Computed values

We ran DFT-r2SCAN on a Mg substitutional on Nb in β-diniobium carbide (space group P-31m) (site fraction 1/18) and found that its density of states within about 0.4 eV of the Fermi level is 0.469 states/eV per atom.
We ran HSE12s on In₆GaTe₄Se₃ (space group Cm) and found that its density of states within about 0.4 eV of the Fermi level is 0.340 states/eV per atom.
We ran r2SCAN+D3(BJ)+SOC on a vanadium substitutional on Ta (site 2 of 2) in Ta₂NbWSi₈ (space group P2/m) (site fraction 1/8) (remark: doubtful: it includes the strain energy of another functional's geometry) and found that its substitution energy is 0.19 eV.
We ran DFT-HSE06 on perovskite YGaO₃ and found that its volume is 11.0 Å³ per atom.
When Mo₃InS₃ (space group P6₃/m) is calculated with DFT-r2SCAN, the lattice constant a is 8.717 Å and the lattice constant c is 4.433 Å.
When Ti substituting for V in V2AlF9 (space group P-3m1) (1 in 6) is calculated with WC (remark: doubtful), the theoretical widest gap near the Fermi level is 0.279 eV.
We ran r2SCAN+SOC on an Au substitutional on Cu in T′-lanthanum cuprate (space group I4/mmm) (site fraction 1/5) and found that its density of states within about 0.4 eV of the Fermi level is 0.109 states/eV per atom.
When Ni₄Cu₃Zn (space group I4/mmm) is calculated with DFT-PBEsol (remark: doubtful), the density of states within about 0.2 eV of the Fermi level is 1.231 states/eV per atom.
When InGa3V4O16 (space group C2) is calculated with DFT-PBEsol, the formation energy is -2.14 eV per atom.
When a neutral In interstitial in LaAu3In4 (space group P4/mmm) (32-atom cell) is calculated with DFT-HSE06, the density of states within about 0.4 eV of the Fermi level is 0.299 states/eV per atom.
Experiment gives undoped AgSbO3 (phase not stated) a band gap of 2.58 eV. We ran DFT-HSE06 on a neutral O vacancy defect (site 2 of 2) in silver antimonate (space group C2/m) (30-atom supercell) and found that its theoretical widest gap near the Fermi level is 1.802 eV and its theoretical gap between filled and empty levels is 1.802 eV.
We ran BLYP on a (1 0 0)-oriented magnesium silicide surface (space group P4/nmm) (film thickness 10.3 Å) (remark: doubtful: it includes the strain energy of another functional's geometry) and found that its surface energy is 0.59 J/m².
When an Er substitutional on In in cubic indium phosphide (space group F-43m) (site fraction 1/16) is calculated with PET-OMat-S (machine-learned potential), the substitution energy is -1.43 eV.
We ran DFT-HSE06 on a (10-10)-oriented Ti₂Al surface (space group P6₃/mmc) (film thickness 7.8 Å) (remark: doubtful: it includes the strain energy of another functional's geometry) and found that its surface energy is 2.46 J/m².
When Ir6Zn3AlGa2 (space group Cmmm) is calculated with DFT-r2SCAN, the formation energy is -0.49 eV per atom.
We ran optPBE-vdW on Ta8Rh2GaSn (space group P422) and found that its volume is 17.9 Å³ per atom.
When a Br substitutional on Te (3-fold site) in Sn₂Te₃ (space group R-3m) (site fraction 1/21) is calculated with MS-B86bl, the density of states within about 0.4 eV of the Fermi level is 0.479 states/eV per atom.
When a (1 0 0)-oriented YNbIr₂Sb₂ surface (space group Pmn2₁) (film thickness 8.9 Å) is calculated with DFT-HSE06, the ionization potential is 4.15 eV.
When tantalum disulfide (space group R-3m) is calculated with SCAN+rVV10, the density of states within about 0.4 eV of the Fermi level is 0.425 states/eV per atom.
We ran DFT-r2SCAN on Sn substituting for Mg in Mg2C (space group Fm-3m) (1 in 32) (remark: doubtful: the moment doesn't fit the electron count, so bands are partly filled on this k-mesh) and found that its net spin moment of the cell is 0.963 μB and its largest spin moment on one atom is 0.010 μB.
We ran DFT-HSE06 on a (1 0 0)-oriented TiPt₇ surface (space group I4/mmm) (film thickness 7.8 Å) and found that its theoretical band gap is 0.00 eV.
We ran DFT-PBEsol on a neutral P vacancy (7-fold site) in Ca2Mg2CuP3 (space group P63/mmc) (48-atom cell) (remark: doubtful: the moment doesn't fit the electron count, so bands are partly filled on this k-mesh) and found that its net spin moment of the cell is 0.588 μB and its largest spin moment on one atom is 0.023 μB.
When a vanadium substitutional on Nb in K₂NbSnO₆ (space group Fm-3m) (site fraction 1/4) is calculated with DFT-r2SCAN, the substitution energy is 2.16 eV.
When Ga₂Al₅GeSb₈ (space group C2) (pair arrangement: intermediate) is calculated with DFT (LDA) (remark: doubtful: it includes the strain energy of another functional's geometry), the interaction energy of the pair (negative for attraction) is 0.011 eV.